First-principles data

Task: estimate the SevenNet-0 (machine-learned potential) result for WAuSe4 [P2/m] (on the lattice of CrAuSe4).
Answer: highest zone-center phonon frequency of the computed cell 193.1 1/cm

Q: What does MACE-MPA-0 (machine-learned potential) give for ordered SnS0.2Te0.8 [R-3m]?
A: The incompressibility is 40 GPa.

Task: estimate the PBEsol result for AgCuAl2Se4 [I-42m].
Answer: V/N 23 Å3/atom

Q: What does PBEsol give for Cs2ZnO2 [I4/mmm]?
A: The static εr is 9.

Q: What does PBEsol give for BaLaPd2Sb2 [P-3m1]?
A: The incompressibility is 70 GPa.

Q: What does r2SCAN+SOC give for Ti4SiC2As [P-6m2]?
A: The V/N is 13 Å3/atom.

Task: estimate the HSE06 result for LaPdSiN [P4/nmm] (remark: without LO-TO splitting).
Answer: highest optical phonon frequency at Γ 818 1/cm

Task: estimate the BEEF-vdW result for ZrNb3S8 [P-3m1].
Answer: N(E) within ~0.4 eV of EF 0.526 states/eV per atom